First-principles data

Crystal; Space group; Method; Result
monoclinic Li₈CuN₃; C2/m, monoclinic; r²SCAN shifted to the HSE06 gap; "refractive index at 589 nm (at 33° from c) 2.43; refractive index at 589 nm (along b) 2.50; refractive index at 589 nm (at 42° from a) 3.07"
tetragonal SrIrGeSi₂; I4mm, tetragonal; r2SCAN meta-GGA; "elastic constant (C11) 159 GPa; elastic constant (C12) 74.2 GPa; elastic constant (C13) 77.5 GPa; elastic constant (C33) 192 GPa; elastic constant (C44) 53.7 GPa; elastic constant (C66) 55.6 GPa"